1. Rb3Cu2InF9 [C2/m]: r2SCAN meta-GGA nearest neighbours (Cu–F) 2.00 Å, nearest neighbours (In–F) 2.07 Å, nearest neighbours (Rb–F) 2.82 Å
2. C32H30Si2 [P-1]: r2SCAN+rVV10 bulk over shear modulus 2.23, longitudinal sound speed 3.40 km/s, transverse sound speed 1.80 km/s, mean sound speed 2.01 km/s, Debye temperature 281 K, minimum lattice thermal conductivity 0.86 W/(m K)
3. Mg2ScO2(BO3) [Pbam]: r2SCAN meta-GGA r2SCAN gap without the coupling 5.27 eV
4. Y2ZrO5 [Pnma]: r2SCAN meta-GGA formation energy -3.82 eV/atom